Relaxed structures from a DFT study of these cases, among others:
- the reaction Ga* + F* + C2H6(g) → Ga(C2H5)* + HF(g) at the added Ga atom (originally bonded to 6 F) on GaF3(01-12) with one added GaF3 unit
- the reaction Ga(C2H5)* + 2 F* → GaF2(C2H5)(g) at the added Ga atom (originally bonded to 6 F) on GaF3(01-12) with one added GaF3 unit
- the reaction Ga* + 3 F* → GaF3(g) at the added Ga atom (originally bonded to 6 F) on GaF3(01-12) with one added GaF3 unit
- the reaction Ga* + 3 F* + C2H6(g) → GaF2(C2H5)(g) + HF(g) at the added Ga atom (originally bonded to 6 F) on GaF3(01-12) with one added GaF3 unit
- the etch reaction GaF3(s) + C2H6(g) → GaF2(C2H5)(g) + HF(g) of bulk GaF3 (R-3c)
- gaseous GaF2(C2H5)
- the reaction Ga* + F* + Zn(C2H5)2(g) → Ga(C2H5)* + ZnF(C2H5)(g) at the added Ga atom (originally bonded to 6 F) on GaF3(01-12) with one added GaF3 unit
- the reaction Ga* + 3 F* + Zn(C2H5)2(g) → GaF2(C2H5)(g) + ZnF(C2H5)(g) at the added Ga atom (originally bonded to 6 F) on GaF3(01-12) with one added GaF3 unit

They can include metastable forms and reference structures, such as a clean host or a free molecule. Learned potentials proposed many of the starting structures, and made any amorphous part.

A slab (C2F146Ga49H5), relaxed in r2SCAN+rVV10 with the first 56 atoms held:
202
Lattice="14.2072 0 0 0.9766 14.1736 0 0 0 32.5" pbc="T T F"
F 6.819 0.623 6
F 13.922 0.623 6
F 3.511 4.167 6.001
F 10.614 4.166 6
F 7.306 7.71 6
F 14.411 7.71 6.001
F 3.999 11.253 6.001
F 11.103 11.253 6
F 2.131 0.551 7.268
F 9.235 0.551 7.268
F 4.355 1.89 7.332
F 11.459 1.89 7.331
F 5.927 4.095 7.269
F 13.031 4.095 7.268
F 1.047 5.433 7.332
F 8.151 5.433 7.331
F 2.62 7.638 7.269
F 9.723 7.638 7.268
F 4.843 8.977 7.332
F 11.947 8.977 7.331
F 6.415 11.182 7.269
F 13.519 11.181 7.269
F 1.536 12.52 7.332
F 8.639 12.52 7.331
Ga 0.254 0.226 7.605
Ga 7.357 0.226 7.605
Ga 4.05 3.77 7.606
Ga 11.153 3.77 7.605
Ga 0.742 7.313 7.606
Ga 7.846 7.313 7.605
Ga 4.538 10.857 7.606
Ga 11.642 10.857 7.605
Ga 3.792 0.278 8.02
Ga 10.896 0.278 8.02
Ga 0.484 3.821 8.02
Ga 7.588 3.821 8.02
Ga 4.28 7.365 8.02
Ga 11.384 7.365 8.02
Ga 0.973 10.908 8.02
Ga 8.076 10.908 8.02
F 7.137 2.047 8.249
F 14.241 2.047 8.249
F 2.252 3.317 8.225
F 9.355 3.317 8.225
F 3.829 5.591 8.25
F 10.933 5.591 8.249
F 6.048 6.86 8.226
F 13.151 6.86 8.225
F 7.626 9.134 8.249
F 14.729 9.134 8.25
F 2.74 10.403 8.226
F 9.844 10.403 8.225
F 4.318 12.678 8.249
F 11.421 12.678 8.249
F 6.536 13.947 8.225
F 13.639 13.947 8.225
F 4.573 3.448 9.468
F 11.671 3.441 9.464
F 1.247 6.995 9.484
F 8.352 6.995 9.467
F 5.071 10.531 9.46
F 12.142 10.562 9.498
F 1.75 14.075 9.466
F 8.853 14.083 9.468
F 3.413 0.88 9.709
F 10.527 0.863 9.717
F 7.214 4.424 9.71
F 14.327 4.405 9.716
F 3.936 7.966 9.714
F 11.007 7.982 9.693
F 7.717 11.515 9.711
F 14.792 11.523 9.697
F 11.911 5.774 10.849
F 2.957 11.515 10.817
F 5.763 0.891 10.855
F 12.873 0.879 10.875
F 1.015 2.222 10.897
F 8.115 2.248 10.876
F 2.467 4.412 10.866
F 9.564 4.433 10.868
F 4.844 5.78 10.885
F 6.268 7.996 10.908
F 13.371 7.956 10.938
F 1.518 9.313 10.862
F 8.598 9.337 10.878
F 10.063 11.538 10.92
F 5.299 12.874 10.87
F 12.405 12.865 10.927
Ga 0.466 0.45 11.223
Ga 7.567 0.473 11.221
Ga 4.272 4.011 11.221
Ga 11.37 4.004 11.219
Ga 8.062 7.558 11.227
Ga 4.753 11.095 11.209
Ga 0.986 7.531 11.264
Ga 11.864 11.091 11.293
Ga 11.602 7.553 11.436
Ga 1.211 11.087 11.432
Ga 4.024 0.472 11.476
Ga 11.123 0.468 11.493
Ga 0.723 3.998 11.49
Ga 7.82 4.023 11.477
Ga 4.527 7.556 11.492
Ga 8.311 11.114 11.484
F 2.218 0.039 11.827
F 9.309 0.06 11.838
F 3.737 2.298 11.844
F 10.826 2.301 11.832
F 6.017 3.589 11.833
F 13.116 3.577 11.822
F 7.512 5.848 11.842
F 2.751 7.074 11.798
F 9.793 7.114 11.782
F 4.217 9.389 11.842
F 11.293 9.368 11.814
F 13.635 10.643 11.823
F 6.498 10.687 11.824
F 0.926 12.915 11.838
F 7.998 12.944 11.839
F 0.428 5.81 11.854
F 0.095 1.043 13.021
F 7.176 1.122 12.986
F 3.905 4.642 12.996
F 11.005 4.625 12.998
F 0.782 8.105 13.027
F 7.81 8.191 13.033
F 4.381 11.744 12.977
F 11.58 11.659 13.089
F 4.554 0.13 13.24
F 11.661 0.165 13.246
F 1.271 3.628 13.243
F 8.355 3.679 13.237
F 11.9 7.134 13.21
F 1.832 10.835 13.17
F 8.835 10.781 13.237
F 5.05 7.238 13.265
F 12.278 9.43 14.329
F 2.442 0.984 14.423
F 9.541 1.075 14.434
F 13.39 4.491 14.418
F 8.674 5.998 14.42
F 6.745 11.681 14.435
F 13.916 11.817 14.387
F 4.838 2.438 14.491
F 11.941 2.431 14.499
F 6.267 4.568 14.468
F 1.703 5.914 14.468
F 2.98 8.193 14.537
F 5.349 9.535 14.498
F 9.102 13.108 14.486
Ga 0.639 0.726 14.729
Ga 7.747 0.729 14.679
Ga 4.462 4.244 14.69
Ga 11.589 4.232 14.687
Ga 4.949 11.323 14.664
Ga 1.224 7.685 14.845
Ga 8.276 7.773 14.752
F 2.008 13.074 14.839
F 13.696 7.029 14.906
Ga 12.127 11.27 14.858
Ga 11.968 7.698 15.04
F 14.792 9.531 15.019
Ga 1.418 11.272 14.98
Ga 4.249 0.673 15.086
Ga 11.324 0.679 15.1
Ga 0.996 4.233 15.084
Ga 8.082 4.241 15.078
Ga 4.767 7.772 15.126
F 10.098 8.038 15.083
Ga 8.549 11.336 15.088
F 3.267 10.858 15.32
F 6.105 0.278 15.392
F 13.201 0.29 15.43
F 2.841 3.759 15.413
F 9.933 3.812 15.375
F 6.626 7.304 15.395
F 8.049 9.479 15.407
F 10.36 10.875 15.365
F 4.781 12.982 15.441
F 11.835 13.046 15.392
F 0.541 2.386 15.493
F 7.602 2.403 15.452
F 4.316 5.918 15.457
F 11.474 5.888 15.526
F 12.815 10.783 16.518
F 3.838 1.204 16.693
F 10.965 1.257 16.708
F 0.578 4.826 16.669
F 7.767 4.864 16.675
F 1.12 7.975 16.694
F 12.493 8.286 16.707
F 8.159 11.871 16.702
F 4.497 8.338 16.751
F 1.125 11.097 16.779
Ga 14.085 9.47 17.225
C 14.094 9.518 19.158
H 12.476 10.967 19.39
H 14.084 11.685 19.372
H 13.533 8.642 19.486
H 0.926 9.377 19.461
C 13.51 10.818 19.703
H 13.529 10.809 20.795

A slab (C2F146Ga49H5), relaxed in r2SCAN+rVV10 with the first 56 atoms held:
202
Lattice="14.2072 0 0 0.9766 14.1736 0 0 0 32.5" pbc="T T F"
F 6.819 0.623 6
F 13.922 0.623 6
F 3.511 4.167 6.001
F 10.614 4.166 6
F 7.306 7.71 6
F 14.411 7.71 6.001
F 3.999 11.253 6.001
F 11.103 11.253 6
F 2.131 0.551 7.268
F 9.235 0.551 7.268
F 4.355 1.89 7.332
F 11.459 1.89 7.331
F 5.927 4.095 7.269
F 13.031 4.095 7.268
F 1.047 5.433 7.332
F 8.151 5.433 7.331
F 2.62 7.638 7.269
F 9.723 7.638 7.268
F 4.843 8.977 7.332
F 11.947 8.977 7.331
F 6.415 11.182 7.269
F 13.519 11.181 7.269
F 1.536 12.52 7.332
F 8.639 12.52 7.331
Ga 0.254 0.226 7.605
Ga 7.357 0.226 7.605
Ga 4.05 3.77 7.606
Ga 11.153 3.77 7.605
Ga 0.742 7.313 7.606
Ga 7.846 7.313 7.605
Ga 4.538 10.857 7.606
Ga 11.642 10.857 7.605
Ga 3.792 0.278 8.02
Ga 10.896 0.278 8.02
Ga 0.484 3.821 8.02
Ga 7.588 3.821 8.02
Ga 4.28 7.365 8.02
Ga 11.384 7.365 8.02
Ga 0.973 10.908 8.02
Ga 8.076 10.908 8.02
F 7.137 2.047 8.249
F 14.241 2.047 8.249
F 2.252 3.317 8.225
F 9.355 3.317 8.225
F 3.829 5.591 8.25
F 10.933 5.591 8.249
F 6.048 6.86 8.226
F 13.151 6.86 8.225
F 7.626 9.134 8.249
F 14.729 9.134 8.25
F 2.74 10.403 8.226
F 9.844 10.403 8.225
F 4.318 12.678 8.249
F 11.421 12.678 8.249
F 6.536 13.947 8.225
F 13.639 13.947 8.225
F 4.574 3.447 9.467
F 11.67 3.442 9.463
F 1.246 6.996 9.484
F 8.352 6.995 9.466
F 5.07 10.531 9.46
F 12.141 10.562 9.498
F 1.75 14.074 9.465
F 8.853 14.083 9.468
F 3.414 0.879 9.709
F 10.527 0.863 9.717
F 7.215 4.424 9.71
F 14.327 4.406 9.716
F 3.937 7.966 9.714
F 11.008 7.983 9.693
F 7.717 11.515 9.711
F 14.792 11.523 9.697
F 11.912 5.774 10.849
F 2.956 11.514 10.818
F 5.763 0.891 10.856
F 12.874 0.877 10.874
F 1.014 2.221 10.894
F 8.116 2.247 10.876
F 2.468 4.412 10.865
F 9.565 4.432 10.868
F 4.845 5.779 10.884
F 6.269 7.996 10.907
F 13.372 7.956 10.941
F 1.517 9.312 10.86
F 8.598 9.337 10.878
F 10.063 11.538 10.921
F 5.299 12.873 10.87
F 12.405 12.864 10.927
Ga 0.466 0.45 11.222
Ga 7.567 0.473 11.221
Ga 4.273 4.01 11.221
Ga 11.371 4.004 11.219
Ga 8.062 7.558 11.227
Ga 4.752 11.094 11.209
Ga 0.986 7.532 11.266
Ga 11.863 11.091 11.296
Ga 11.602 7.552 11.436
Ga 1.21 11.086 11.432
Ga 4.024 0.471 11.476
Ga 11.123 0.468 11.493
Ga 0.724 3.997 11.489
Ga 7.821 4.022 11.478
Ga 4.528 7.554 11.493
Ga 8.311 11.114 11.484
F 2.218 0.039 11.827
F 9.309 0.06 11.838
F 3.737 2.297 11.844
F 10.827 2.3 11.832
F 6.017 3.588 11.833
F 13.117 3.577 11.821
F 7.512 5.848 11.842
F 2.751 7.074 11.798
F 9.793 7.112 11.78
F 4.217 9.388 11.842
F 11.292 9.367 11.815
F 13.633 10.642 11.823
F 6.497 10.686 11.823
F 0.928 12.914 11.84
F 7.998 12.943 11.839
F 0.429 5.811 11.856
F 0.095 1.045 13.018
F 7.178 1.122 12.987
F 3.906 4.641 12.996
F 11.007 4.625 12.999
F 0.786 8.114 13.029
F 7.812 8.19 13.034
F 4.378 11.743 12.976
F 11.579 11.658 13.093
F 4.554 0.129 13.24
F 11.662 0.163 13.245
F 1.272 3.62 13.239
F 8.356 3.678 13.237
F 11.896 7.135 13.21
F 1.825 10.824 13.172
F 8.837 10.78 13.236
F 5.057 7.235 13.261
F 12.279 9.432 14.332
F 2.444 0.988 14.422
F 9.544 1.075 14.438
F 13.393 4.487 14.42
F 8.674 5.997 14.421
F 6.744 11.682 14.424
F 13.914 11.813 14.388
F 4.841 2.438 14.491
F 11.942 2.43 14.494
F 6.268 4.568 14.47
F 1.707 5.903 14.45
F 2.986 8.191 14.518
F 5.351 9.535 14.498
F 9.104 13.108 14.487
Ga 0.642 0.728 14.726
Ga 7.749 0.728 14.68
Ga 4.464 4.243 14.69
Ga 11.591 4.231 14.688
Ga 4.949 11.323 14.662
Ga 1.233 7.672 14.839
Ga 8.277 7.773 14.753
F 2.012 13.075 14.821
F 13.699 7.026 14.893
Ga 12.125 11.27 14.863
Ga 11.972 7.697 15.04
F 14.788 9.529 15.048
Ga 1.419 11.276 14.978
Ga 4.251 0.672 15.087
Ga 11.328 0.68 15.101
Ga 0.999 4.231 15.083
Ga 8.083 4.241 15.081
Ga 4.767 7.773 15.125
F 10.1 8.036 15.086
Ga 8.547 11.336 15.088
F 3.266 10.857 15.317
F 6.107 0.277 15.391
F 13.206 0.287 15.427
F 2.843 3.757 15.414
F 9.934 3.811 15.375
F 6.626 7.306 15.396
F 8.05 9.479 15.406
F 10.358 10.878 15.371
F 4.781 12.981 15.441
F 11.836 13.048 15.393
F 0.542 2.386 15.495
F 7.604 2.402 15.454
F 4.316 5.919 15.456
F 11.479 5.886 15.53
F 12.816 10.784 16.526
F 3.839 1.204 16.693
F 10.977 1.263 16.708
F 0.587 4.83 16.668
F 7.769 4.866 16.677
F 1.155 7.938 16.675
F 4.488 8.343 16.747
F 12.506 8.284 16.702
F 8.139 11.873 16.696
F 1.127 11.121 16.778
Ga 14.106 9.478 17.203
C 14.216 9.344 19.131
H 14.415 7.175 19.191
H 12.764 7.745 19.414
H 1.047 9.578 19.376
H 13.59 10.139 19.539
C 13.808 7.963 19.636
H 13.935 7.91 20.719

A slab (C2F146Ga49H5), relaxed in r2SCAN+rVV10 with the first 56 atoms held:
202
Lattice="14.2072 0 0 0.9766 14.1736 0 0 0 32.5" pbc="T T F"
F 6.819 0.623 6
F 13.922 0.623 6
F 3.511 4.167 6.001
F 10.614 4.166 6
F 7.306 7.71 6
F 14.411 7.71 6.001
F 3.999 11.253 6.001
F 11.103 11.253 6
F 2.131 0.551 7.268
F 9.235 0.551 7.268
F 4.355 1.89 7.332
F 11.459 1.89 7.331
F 5.927 4.095 7.269
F 13.031 4.095 7.268
F 1.047 5.433 7.332
F 8.151 5.433 7.331
F 2.62 7.638 7.269
F 9.723 7.638 7.268
F 4.843 8.977 7.332
F 11.947 8.977 7.331
F 6.415 11.182 7.269
F 13.519 11.181 7.269
F 1.536 12.52 7.332
F 8.639 12.52 7.331
Ga 0.254 0.226 7.605
Ga 7.357 0.226 7.605
Ga 4.05 3.77 7.606
Ga 11.153 3.77 7.605
Ga 0.742 7.313 7.606
Ga 7.846 7.313 7.605
Ga 4.538 10.857 7.606
Ga 11.642 10.857 7.605
Ga 3.792 0.278 8.02
Ga 10.896 0.278 8.02
Ga 0.484 3.821 8.02
Ga 7.588 3.821 8.02
Ga 4.28 7.365 8.02
Ga 11.384 7.365 8.02
Ga 0.973 10.908 8.02
Ga 8.076 10.908 8.02
F 7.137 2.047 8.249
F 14.241 2.047 8.249
F 2.252 3.317 8.225
F 9.355 3.317 8.225
F 3.829 5.591 8.25
F 10.933 5.591 8.249
F 6.048 6.86 8.226
F 13.151 6.86 8.225
F 7.626 9.134 8.249
F 14.729 9.134 8.25
F 2.74 10.403 8.226
F 9.844 10.403 8.225
F 4.318 12.678 8.249
F 11.421 12.678 8.249
F 6.536 13.947 8.225
F 13.639 13.947 8.225
F 4.572 3.448 9.466
F 11.675 3.441 9.461
F 1.271 6.982 9.459
F 8.367 6.989 9.467
F 5.063 10.534 9.463
F 12.136 10.559 9.501
F 1.754 14.08 9.465
F 8.853 14.082 9.468
F 3.419 0.881 9.71
F 10.524 0.868 9.714
F 7.213 4.423 9.71
F 14.317 4.422 9.71
F 3.912 7.965 9.712
F 10.992 7.971 9.699
F 7.722 11.512 9.713
F 14.818 11.51 9.71
F 11.908 5.776 10.842
F 13.364 7.959 10.838
F 5.766 0.893 10.86
F 12.873 0.885 10.856
F 1.011 2.243 10.877
F 8.115 2.247 10.875
F 2.461 4.43 10.859
F 9.563 4.433 10.859
F 4.811 5.787 10.876
F 6.263 7.974 10.869
F 1.523 9.319 10.863
F 8.608 9.328 10.874
F 2.957 11.516 10.852
F 10.068 11.523 10.929
F 5.3 12.876 10.872
F 12.403 12.863 10.925
Ga 0.466 0.463 11.219
Ga 7.57 0.469 11.222
Ga 4.265 4.011 11.218
Ga 11.366 4.005 11.211
Ga 0.963 7.553 11.205
Ga 8.067 7.556 11.219
Ga 4.757 11.099 11.216
Ga 11.869 11.088 11.303
Ga 11.618 7.548 11.442
Ga 4.026 0.474 11.48
Ga 11.129 0.469 11.484
Ga 0.718 4.015 11.477
Ga 7.821 4.018 11.479
Ga 4.518 7.561 11.482
Ga 1.218 11.096 11.479
Ga 8.314 11.106 11.487
F 2.218 0.055 11.826
F 9.316 0.06 11.834
F 3.731 2.304 11.839
F 10.83 2.305 11.83
F 6.012 3.601 11.832
F 13.115 3.603 11.83
F 0.429 5.845 11.836
F 7.529 5.847 11.839
F 2.708 7.135 11.827
F 9.813 7.133 11.831
F 4.225 9.387 11.842
F 11.322 9.353 11.845
F 13.636 10.634 11.81
F 6.501 10.677 11.815
F 0.922 12.925 11.841
F 8.005 12.937 11.839
F 0.107 1.108 12.988
F 7.196 1.117 12.987
F 3.894 4.649 12.987
F 11 4.654 12.983
F 0.578 8.186 12.974
F 7.719 8.188 12.998
F 4.39 11.735 12.983
F 11.587 11.639 13.1
F 4.557 0.136 13.238
F 11.685 0.168 13.228
F 1.256 3.683 13.237
F 8.361 3.683 13.238
F 12.153 7.134 13.188
F 5.069 7.219 13.235
F 1.779 10.743 13.224
F 8.824 10.752 13.235
F 9.571 1.07 14.437
F 2.981 8.127 14.402
F 12.416 9.432 14.401
F 13.914 11.65 14.397
F 6.754 11.659 14.423
F 2.472 1.031 14.461
F 4.849 2.443 14.474
F 11.973 2.452 14.45
F 6.27 4.57 14.463
F 13.38 4.588 14.453
F 1.567 5.988 14.477
F 8.643 5.992 14.466
F 5.355 9.523 14.498
F 2.046 13.076 14.48
F 9.129 13.087 14.47
Ga 1.191 7.787 14.648
F 10.084 8.079 14.593
Ga 0.67 0.697 14.68
Ga 7.78 0.706 14.674
Ga 4.467 4.237 14.675
Ga 11.582 4.236 14.665
Ga 8.247 7.781 14.698
Ga 4.962 11.328 14.674
Ga 12.132 11.278 14.887
Ga 11.913 7.727 14.996
Ga 4.276 0.676 15.099
Ga 11.372 0.687 15.084
Ga 0.974 4.222 15.093
Ga 8.074 4.223 15.093
Ga 4.762 7.765 15.091
Ga 1.452 11.312 15.079
Ga 8.559 11.318 15.092
F 13.744 7.313 15.347
F 10.362 10.837 15.329
F 13.239 0.25 15.379
F 6.132 0.263 15.372
F 0.512 2.38 15.434
F 7.618 2.383 15.44
F 2.823 3.789 15.379
F 9.941 3.817 15.374
F 4.3 5.913 15.424
F 11.445 5.927 15.446
F 6.606 7.318 15.393
F 1.011 9.436 15.442
F 8.084 9.449 15.439
F 3.317 10.865 15.351
F 4.802 13 15.44
F 11.852 13.066 15.371
F 12.666 10.838 16.612
F 3.918 1.25 16.702
F 11.047 1.317 16.676
F 0.609 4.811 16.693
F 7.743 4.81 16.699
F 11.687 8.24 16.742
F 4.347 8.299 16.695
F 1.185 11.833 16.721
F 8.134 11.888 16.679
H 14.164 7.1 17.854
Ga 12.308 9.6 18.033
H 14.744 9.577 18.28
F 10.725 10.116 18.509
C 13.969 9.051 18.842
C 14.194 7.538 18.852
H 0.966 7.308 19.277
H 13.446 7.018 19.452
H 13.982 9.459 19.855

A slab (C2F146Ga49H5), relaxed in r2SCAN+rVV10 with the first 56 atoms held:
202
Lattice="14.2072 0 0 0.9766 14.1736 0 0 0 32.5" pbc="T T F"
F 6.819 0.623 6
F 13.922 0.623 6
F 3.511 4.167 6.001
F 10.614 4.166 6
F 7.306 7.71 6
F 14.411 7.71 6.001
F 3.999 11.253 6.001
F 11.103 11.253 6
F 2.131 0.551 7.268
F 9.235 0.551 7.268
F 4.355 1.89 7.332
F 11.459 1.89 7.331
F 5.927 4.095 7.269
F 13.031 4.095 7.268
F 1.047 5.433 7.332
F 8.151 5.433 7.331
F 2.62 7.638 7.269
F 9.723 7.638 7.268
F 4.843 8.977 7.332
F 11.947 8.977 7.331
F 6.415 11.182 7.269
F 13.519 11.181 7.269
F 1.536 12.52 7.332
F 8.639 12.52 7.331
Ga 0.254 0.226 7.605
Ga 7.357 0.226 7.605
Ga 4.05 3.77 7.606
Ga 11.153 3.77 7.605
Ga 0.742 7.313 7.606
Ga 7.846 7.313 7.605
Ga 4.538 10.857 7.606
Ga 11.642 10.857 7.605
Ga 3.792 0.278 8.02
Ga 10.896 0.278 8.02
Ga 0.484 3.821 8.02
Ga 7.588 3.821 8.02
Ga 4.28 7.365 8.02
Ga 11.384 7.365 8.02
Ga 0.973 10.908 8.02
Ga 8.076 10.908 8.02
F 7.137 2.047 8.249
F 14.241 2.047 8.249
F 2.252 3.317 8.225
F 9.355 3.317 8.225
F 3.829 5.591 8.25
F 10.933 5.591 8.249
F 6.048 6.86 8.226
F 13.151 6.86 8.225
F 7.626 9.134 8.249
F 14.729 9.134 8.25
F 2.74 10.403 8.226
F 9.844 10.403 8.225
F 4.318 12.678 8.249
F 11.421 12.678 8.249
F 6.536 13.947 8.225
F 13.639 13.947 8.225
F 4.57 3.422 9.456
F 11.669 3.453 9.465
F 1.257 7 9.479
F 8.378 6.987 9.459
F 5.045 10.556 9.502
F 12.141 10.572 9.488
F 1.751 14.088 9.462
F 8.845 14.081 9.468
F 3.406 0.855 9.716
F 10.512 0.878 9.708
F 7.205 4.423 9.708
F 14.312 4.397 9.715
F 3.894 7.997 9.685
F 11.019 7.966 9.708
F 7.706 11.501 9.718
F 14.841 11.508 9.71
F 4.826 5.758 10.804
F 6.272 7.969 10.816
F 5.746 0.87 10.85
F 12.861 0.909 10.861
F 1.008 2.232 10.911
F 8.094 2.25 10.881
F 2.453 4.403 10.852
F 9.551 4.445 10.857
F 11.916 5.793 10.865
F 13.384 7.97 10.891
F 1.541 9.314 10.935
F 8.616 9.334 10.878
F 2.978 11.508 10.927
F 10.051 11.541 10.866
F 12.404 12.887 10.932
F 5.282 12.844 10.976
Ga 0.449 0.463 11.215
Ga 7.553 0.469 11.219
Ga 4.257 4 11.198
Ga 11.361 4.029 11.215
Ga 8.076 7.559 11.207
Ga 0.979 7.53 11.261
Ga 4.762 11.063 11.3
Ga 11.848 11.11 11.28
Ga 4.529 7.529 11.401
Ga 4.004 0.467 11.483
Ga 11.109 0.497 11.479
Ga 0.706 4.004 11.492
Ga 7.813 4.026 11.477
Ga 11.631 7.572 11.476
Ga 1.208 11.094 11.478
Ga 8.329 11.108 11.493
F 2.197 0.052 11.837
F 9.298 0.072 11.828
F 3.725 2.298 11.838
F 10.801 2.332 11.817
F 6.001 3.604 11.83
F 13.1 3.591 11.841
F 0.416 5.81 11.832
F 7.521 5.855 11.833
F 2.754 7.066 11.779
F 9.812 7.137 11.823
F 4.242 9.333 11.85
F 11.294 9.384 11.819
F 13.616 10.613 11.762
F 0.909 12.935 11.793
F 6.525 10.665 11.857
F 8.008 12.934 11.853
F 14.271 1.044 13.021
F 7.142 1.118 12.981
F 3.879 4.652 12.966
F 10.984 4.688 12.98
F 0.71 8.021 13.043
F 7.682 8.201 12.977
F 11.437 11.702 13.041
F 5.127 7.107 13.127
F 4.532 0.147 13.241
F 11.633 0.262 13.24
F 8.33 3.697 13.246
F 12.157 7.23 13.227
F 1.801 10.938 13.246
F 4.418 11.578 13.167
F 1.239 3.683 13.263
F 8.893 10.771 13.251
F 13.771 12.025 13.856
F 2.377 0.95 14.448
F 9.495 1.16 14.378
F 10.076 8.14 14.438
F 3.054 8.226 14.358
F 5.364 9.461 14.373
F 12.363 9.607 14.36
F 6.875 11.696 14.43
F 4.8 2.432 14.466
F 11.925 2.543 14.49
F 6.234 4.573 14.457
F 13.372 4.63 14.476
F 1.629 5.996 14.531
F 8.618 6.013 14.473
F 9.143 13.135 14.518
Ga 0.571 0.744 14.742
Ga 7.718 0.742 14.674
Ga 4.438 4.233 14.651
Ga 11.553 4.343 14.682
Ga 8.288 7.818 14.659
Ga 5.162 11.291 14.84
Ga 12.169 11.429 14.779
Ga 4.807 7.715 14.885
Ga 1.227 7.791 14.858
F 14.791 9.543 14.922
Ga 0.928 11.361 14.933
F 1.807 13.069 14.946
Ga 4.21 0.672 15.078
Ga 11.262 0.809 15.077
Ga 8.051 4.246 15.099
Ga 0.961 4.281 15.11
Ga 11.915 7.862 15.06
Ga 8.669 11.334 15.112
F 6.078 0.269 15.378
F 13.113 0.388 15.45
F 2.825 3.804 15.401
F 9.903 3.863 15.379
F 4.299 5.95 15.379
F 11.387 5.998 15.441
F 13.704 7.296 15.36
F 6.611 7.365 15.356
F 8.123 9.477 15.438
F 4.714 13.011 15.36
F 11.793 13.162 15.354
F 0.507 2.424 15.475
F 7.557 2.408 15.459
F 10.482 10.955 15.452
F 2.322 10.868 16.075
F 13.601 11.386 16.111
F 4.71 10.706 16.501
F 1.883 8.168 16.595
F 4.437 8.227 16.632
F 3.831 1.225 16.687
F 10.859 1.372 16.68
F 0.629 4.808 16.737
F 7.663 4.831 16.695
F 11.552 8.429 16.669
F 8.19 11.852 16.709
Ga 3.163 9.522 17.215
C 2.932 9.835 19.104
H 0.808 9.336 19.201
H 2.813 10.913 19.227
H 1.871 7.981 19.554
H 3.874 9.558 19.582
C 1.748 9.057 19.677
H 1.651 9.261 20.745
